Simulation summary

With RPBE on rescaled r²SCAN geometries, we obtain for a free-standing 2.91 nm thick (110) film of OsSi [Pm-3m] (14 atomic layers, 300 K, current along [001]) (remark: not checked against measurements) a ballistic conductance per unit width of 20.6 G₀/nm, an area-specific ballistic conductance G_bal/A of 0.542 ×10¹⁵ S/m², an area-normalized ballistic conductance relative to bulk of 1.19 and an electrical conductivity normalized to the bulk value for the same constant relaxation time of 0.844.
Calculations on an O atom (bonded to 3 Ga; 3.12 Å from the defect) at interstitial H (charge -1; as H on metal; nearest metals Ga at 1.7 Å, Ga at 1.8 Å, Ga at 2.7 Å, Ga at 3.2 Å and Ga at 3.2 Å) in amorphous In-Ga oxide (In:Ga = 1:5) with LAK on r²SCAN geometries (remark: such values missed their lab check; a learned potential made the glass; usually not the lowest form at this charge) yield a ¹⁷O NMR quadrupolar coupling parameter C_Q of 3.85 MHz.
Calculations on substitutional Ir on the Ti site in amorphous Ti47N33O20 (mean across local environments, one per site) with PBEsol on r²SCAN geometries (remark: not checked against measurements; a learned potential made the glass; some hops don't start from their lowest state; only 2 sites gave a value; sites were chosen for an easy hop of the host's atom) yield an impurity–vacancy binding energy with a neighboring V_Ti (positive values mean attraction) of -0.01 eV and a vacancy-assisted diffusion activation energy measured from the Ti self-diffusion value (difference of migration barriers, less the binding to the vacancy) of 0.01 eV.
Calculations on the Al(CH3CH(CH2)CH3)2(acac) adsorbate on the (Al,Ru)-terminated RuAl(110) slab (acac: acetylacetonate) with optB88-vdW//rev-vdW-DF2 (remark: the same calculation in rev-vdW-DF2 missed its lab check) yield an adsorption energy E_ads (negative = bound) of -2.42 eV and a formation energy (reference phases: Al(s), CH4(g), H2O(g), H2(g)) of 5.72 eV.
Calculations on a complex of S on a lattice site and C on a lattice site in diamond cubic silicon (minimum-energy configuration at every charge state) with DFT (r2SCAN) yield a relaxation volume ΔV_rel of the 0 charge state of -18.6 Å3, a rate of change of formation energy with (001) in-plane biaxial tensile strain at charge 0 of 142 meV/%, a lowest slope of formation energy vs. tensile strain among defect orientations, uniaxial stress along [110], charge 0 of -11 meV/% and a maximum ∂E_form/∂ε over orientations, uniaxial tension along [110] with lateral relaxation, charge state 0 of 145 meV/%.
With DD-PBE0 on HSE06 geometries, we obtain for a complex of an Y-for-Al substitution and an Y-for-Al substitution in corundum (aluminum oxide) (charge +2, spin 1, about C1 symmetry, nucleus: Al with 6 O at 1.83 to 1.98 Å, 1.87 Å from the atom with the most spin) (remark: the isotropic part lacks core polarization) a ²⁷Al isotropic hyperfine coupling constant of -10.0 MHz and a ²⁷Al anisotropic hyperfine constant b (A∥ = a + 2b) of 0.47 MHz.
With HSE06 ΔSCF on r²SCAN+rVV10 geometries, we obtain for an N atom (in C7H12NOZr; bonded to 2 C and Zr) of the adsorbed product of the step O-Zr(C5H5)(NMe2)2* + H2O → O-Zr(C5H5)(NMe2)(OH)* + HNMe2 (earlier: ZrCp(NMe2)3 binds at O-H and loses NMe2 as HNMe2) on non-crystalline Ta2O5 carrying 4.7 OH per nm² of surface (θ = 0.79 nm⁻²) (remark: its lab check passed, but had no case like this; one small patch, and a learned potential made the glass; the surface is metastable, as it has a lower form; the product may have lower forms) a N 1s core ionization energy (relative to the vacuum level of the surface with no adsorbate, calibrated using one experimental peak) of 402.64 eV.
Calculations on Bi-doped In2O3 (Ia-3, 9.5×10²⁰ cm⁻³, 3.12% of In sites substituted) (ordered array of neutral impurities, 6 nearest-neighbor O, pure host's r2SCAN lattice, local symmetry -3, spin-orbit coupling neglected) with DFT (r2SCAN) (remark: not checked against measurements; another form is close in energy, and other methods may prefer it) yield a theoretical average in-gap impurity band energy relative to the VBM of 0.98 eV, a theoretical in-gap impurity band minimum (energy above the VBM) of 0.72 eV, a theoretical in-gap impurity band maximum above the valence band edge of 1.03 eV, an in-gap impurity band filling of 100 %, a weight of the in-gap impurity states on the Bi site of 24 % and a contribution from the neighbours of Bi to the impurity band in the band gap of 58 %.
Calculations on a complex of a F interstitial defect and a Mg-for-Si substitution in 4H-silicon carbide [P6_3mc] (4H polytype, charge 0, spin 1/2, on the quasi-cubic site of Si, about Cs symmetry, nucleus: Si with 4 C at 1.85 to 1.90 Å, 1.85 Å from the atom with the most spin, mean of 2 alike) with r²SCAN on HSE06 geometries (remark: the isotropic part lacks core polarization) yield an isotropic HFCC of ²⁹Si of 26.5 MHz and an A_dip(²⁹Si) (A∥ = A_iso + 2A_dip) of -0.54 MHz.
With RPBE on r²SCAN geometries, we obtain for Pt impurity in osmium [P6_3/mmc] (remark: the same calculation in r2SCAN missed its lab check on differences between solutes) an activation energy for vacancy-mediated diffusion at equilibrium, referenced to the most stable site of 5.69 eV.
With one-shot HSE06 on r²SCAN+rVV10 orbitals and geometries, we obtain for a Pca2_1 Hf0.5Zr0.5O2 (100) slab in vacuum (6 cation layers) (polar c axis, alternate Hf and Zr layers, 1 × 2 in-plane cell, bare surfaces, 1 Be-for-Hf substitution and 1 O vacancy per 51 Å² cell, dopants in the next-to-outermost cation plane at the face that had the lower vacuum level before doping) (remark: not checked against measurements; the doped film is only metastable) an incorporation energy per Be dopant from wurtzite BeO, with monoclinic HfO2 as by-product of 1.227 eV per Be.
Calculations on an O atom (bonded to 2 In and 1 Ga at 1.84 to 2.24 Å) in non-crystalline In-Ga oxide of metal composition In:Ga = 1:1 (pristine structure from quench run 8) with DFT (r2SCAN) (remark: such values missed their lab check; a learned potential made the glass; the sign means little, as η is near 1) yield a ¹⁷O NMR quadrupolar coupling parameter C_Q of 4.63 MHz and a η_Q of 0.91.
With rev-vdW-DF2, we obtain for SiH3N(CH3)2* on CO-precovered Si-terminated t-MoSi2(112) (8.1 CO per nm²) (surface cell area 1.24 nm²) (remark: the surface itself rearranges; the layer rearranges into a lower form than its reference; the layer has a lower arrangement that the search missed; may include a further rebuilding of the surface) a net charge of the adsorbed species by Bader analysis of 0.14 e, an adsorption-induced work function change of -0.28 eV and a highest harmonic wavenumber of the adsorbate of 3021 1/cm.
With r²SCAN on r²SCAN+rVV10 geometries, we obtain for the reaction Ge-S + H2S → Ge-SH + H-S of one molecule with one Ge-S bond in amorphous GeS2 (lowest found in a search over such bonds) (remark: the same calculation in r2SCAN+rVV10 missed its lab check on reaction energies; a learned potential made the glass; the attacked bond doesn't fully break) a reaction energy relative to the gas-phase molecule and the pristine glass (negative = exothermic) of -0.63 eV.
With r²SCAN+rVV10, we obtain for the ligand transfer O* + Htfac → O-H* + tfac* (tfac = trifluoroacetylacetonate), which hands tfac to a top Hf atom (originally bonded to 5 O) on bare amorphous HfO2 surface (1.19 nm² surface cell) (remark: not checked against measurements; a higher saddle may lie on the way; no saddle was found; one patch of a glass that a learned potential made; the barrier from the intact adsorbed state is unknown) a transition-state energy relative to the initial state of the path of 0.00 eV.
Calculations on a S interstitial defect in vanadium disilicide [P6_222] (energetically preferred site, S with 4 Si and 4 V neighbors) with DFT (r2SCAN) yield a lowest of the three local vibrational mode energies of S (host atoms fixed) of 40 meV, a second-lowest of the three local vibrational mode energies of S (host atoms fixed) of 41 meV and a highest S vibrational frequency ħω in the rigid-lattice approximation of 47 meV.
With r²SCAN molecular dynamics, we obtain for the molybdenum recoil atom in molybdenum disulphide (2H phase, S coordination 6, 150 atoms, 0 K, r2SCAN+rVV10 a and c, Miller-Bravais recoil direction [1 -0.71 -0.29 -0.73], 24° from the nearest bond, impact parameter 1.0 Å relative to the S atom 2.2 Å ahead, one trajectory, recoil energy 20.6 eV) a PE at 6.56 fs, referenced to the perfect lattice of 2.32 eV, a PE at 10.36 fs, referenced to the perfect lattice of 5.18 eV, a PE at 14.65 fs, referenced to the perfect lattice of 7.52 eV, a PE at 21.36 fs, referenced to the perfect lattice of 7.19 eV, a PE at 30.19 fs, referenced to the perfect lattice of 8.39 eV and a PE at 45.55 fs, referenced to the perfect lattice of 12.08 eV.
Calculations on an O atom (neighbours Ga at 1.83 Å (which has 4 O), Ga at 1.87 Å (5 O), Zn at 1.98 Å (4 O)) in amorphous Ga-Zn oxide (Ga:Zn = 2:1) (defect-free, quenched sample 3) with DFT (r2SCAN) (remark: not checked against measurements; a learned potential made the glass) yield an initial-state O 1s core-level binding energy shift relative to the O average in the defect-free film of 0.05 eV.
Calculations on In on Ga's site next to a vacancy of Ga in wurtzite GaN [P63mc] (charge -2, spin 1/2, about Cs symmetry) with DD-PBE0 on HSE06 geometries yield a spin population summed over all Ga atoms of -0.01 electrons, a spin population summed over all In atoms of 0.00 electrons and a spin population summed over all N atoms of 1.01 electrons.
Calculations on the removal of one surface atom as IrF6(g) on initially bare Ir(100), after adsorbing 20.4 F per nm² (1.18 nm² cell) with r²SCAN+rVV10 (remark: not checked against measurements; a rebuilt layer, which a real surface needn't reach; an upper bound) yield a removal energy of the most easily removed site found, with surface species providing any ligands of 0.91 eV.
Calculations on a Zn atom (bonded to 4 O; 2.49 Å from the defect) at interstitial H (charge -1; as a hydroxyl; nearest metals Zn at 2.3 Å, Zn at 2.4 Å, In at 2.4 Å, Zn at 2.5 Å and Ga at 3.3 Å) in amorphous In-Ga-Zn-O (In:Ga:Zn = 2:1:2) with DFT (r2SCAN) (remark: not checked against measurements; a learned potential made the glass; it may ionize in a larger cell; metals trap two of the electrons, and in HSE06 such forms are almost never as stable as charge +1; without the cell's charged background, about 0.2 eV higher per unit of positive charge; with the core hole its sign may differ) yield an initial-state Zn 1s core-level binding energy shift relative to the Zn average in the defect-free film of -0.05 eV and an initial-state contribution to the Zn 1s binding energy shift, referenced to the same atom with no defect present of 0.01 eV.
Calculations on platinum dialuminide [Fm-3m] (CaF2-type, [110] compression, all other stresses relaxed to zero) with DFT (r2SCAN) yield a transverse strain along [001] at 0.8% compressive strain of 0.4 %, a transverse strain along [001] at 2% compressive strain of 1.0 %, a transverse strain along [001] at 4% compressive strain of 2.3 % and a transverse strain along [001] at 5% compressive strain of 3.0 %.
Calculations on Au on Si's site near the interface of Si4O5N2 on Si(001) (3.4 Å into the Si from interface 1) with TASK (remark: one site in one model; shallow levels aren't counted) yield a stable charge state at the Si VBM of 0.00 e and a most stable charge state for a Fermi level at the Si conduction-band edge of -1 e.
Calculations on the etch step *OH + *OH → *O + H2O(g) (H2O forming from OH and a neighbouring OH; once the site has reacted with 2 HF) on bare β-Ga2O3(010) (1.37 nm² cell) with RPBE//r²SCAN+rVV10 (remark: not checked against measurements; a better way to the gas may need less; the product is barely a minimum; the surface is metastable, as it has a lower form) yield an energy required to desorb the volatile reaction product of 0.55 eV.
With DFT (r2SCAN), we obtain for a Ga atom (bonded to 5 O; 3.25 Å from the defect) at interstitial H (charge +1; as a hydroxyl; nearest metals Zn at 2.5 Å, Ga at 2.6 Å, In at 2.6 Å, Ga at 2.8 Å and Ga at 2.8 Å) in amorphous In-Ga-Zn-O (In:Ga:Zn = 1:4:1) (remark: not checked against measurements; a learned potential made the glass; includes a lasting rearrangement of the glass; without the cell's charged background, about 0.2 eV higher per unit of positive charge; with the core hole its sign may differ) an initial-state Ga 1s core-level binding energy shift relative to the Ga average in the defect-free film of 0.19 eV and an initial-state contribution to the Ga 1s binding energy shift, referenced to the same atom with no defect present of 0.15 eV.
Calculations on an O vacancy with 2 N in place of 2 O beside it near the interface of orthorhombic HfO2(100) on amorphous SiO2 (0.7 Å into the orthorhombic HfO2 from interface 1) with DFT (r2SCAN) (remark: one site in one model; shallow levels aren't counted; involves a charge at which two N have bonded as N2 or its anion; the defect moves or rebonds away from this site; includes a wider rearrangement of the stack; its depth differs with its charge) yield a stable charge state (E_F at VBM of orthorhombic HfO2) of 6 e and a favored charge state at E_F = E_C of orthorhombic HfO2 of -2 e.
With r²SCAN+rVV10, we obtain for the reaction Si-O + NH3 → Si-NH2 + H-O of one molecule with one Si-O bond in amorphous Zn2SiO4 (at one 1.65 Å bond picked for a low product, with the attacked Si bonded to 4 O, and the leaving O to 1 Si and 2 Zn at angles of 119° and 123° to the bond, in the product) (remark: a learned potential made the glass; other bonds change too) a Si···O separation of the attacked centre and the leaving atom of 3.71 Å, a r(Si_attacked–N_molecule) of 1.75 Å, a distance of the transferred hydrogen atom from the molecule's nitrogen atom of 3.28 Å and a d(O_leaving–H_transferred) of 0.98 Å.
Calculations on the reaction Zr(C2H5)F3* → ZrF3* + C2H5* on D023-ZrAl3(110) with non-spin-polarized r²SCAN+rVV10//rev-vdW-DF2 in VASP (remark: the same calculation in rev-vdW-DF2 missed its lab check; these minima needn't be the lowest) yield an E_a (forward, from the last local minimum before the TS) of 1.018 eV and an E_TS − E(local minimum just after the TS) of 0.363 eV.
Calculations on a suspended (010)-oriented film, 0.62 nm in thickness, of titanium disilicide [Fddd] (a < b < c setting, 9 layers of atoms, top and bottom cleaved 0.72 Å beyond the next Ti layer to expose Si, top covered with an ordered array of 4.9 N adatoms per nm²) with PBEsol on rescaled r²SCAN geometries (remark: not checked against measurements; partly reconstructed from the ideal cut) yield a surface binding energy per adsorbed N atom with respect to ½ N2 (negative if favourable, not ZPE-corrected) of -0.48 eV.
With ωB97X-D3(BJ), we obtain for the gas-phase abstraction Co(EtCp)2 + CH3 → Co(cyclo[C(CH2CH2)CHCHCHCH])(EtCp) + CH4 (remark: a species has a lower, rearranged form) a Hirshfeld charge of Co in the first product of 0.11 e.
Calculations on a Zn atom (bonded to 4 O; 2.32 Å from the defect) at an O vacancy holding two H (charge 0; as two H on metals; the missing O was bonded to 1 In and 2 Ga; nearest metals Ga at 2.0 Å, Ga at 2.2 Å, In at 2.7 Å, In at 3.4 Å and In at 3.6 Å) in amorphous In-Ga-Zn-O (In:Ga:Zn = 3:1:1) with HSE06 on r²SCAN geometries (remark: such values missed their lab check; a learned potential made the glass) yield a zinc-67 quadrupolar coupling C_Q of -34.8 MHz.
Calculations on the loss of one H atom from adsorbed CHCHO to the Rh(100) surface, leaving CHCO* and H* with RPBE//rev-vdW-DF2 (remark: not checked against measurements) yield a surface reaction energy ΔE, each adsorbate in its own cell of -0.27 eV.